DFT results

crystal & symmetry & functional & theoretical band gap including spin-orbit coupling [eV] \\
\hline
SrAu$_{4}$As$_{2}$ & P4$_{2}$/mnm, tetragonal & DFT-HSE06 & 0.00 \\
HfTe & I41md & DFT-HSE06 & 0.00 \\
Y$_{6}$MgTe$_{8}$ & Fm$\bar{3}$m, cubic & DFT-HSE06 & 0.00 \\
CaLa$_{2}$HfP$_{4}$ & P2/m, monoclinic & DFT-r2SCAN & 0.00 \\
K2CaAtO6 & Fm-3m & DFT-r2SCAN & 0.00 \\
Sc6NbTe2 & P-62m & DFT-r2SCAN & 0.00 \\
K$_{3}$PaTi$_{2}$Te$_{6}$ & C2/m, monoclinic & r²SCAN+rVV10 & 0.08 \\
TaMo$_{3}$Fe$_{8}$ & P3m1, trigonal & DFT-r2SCAN & 0.00 \\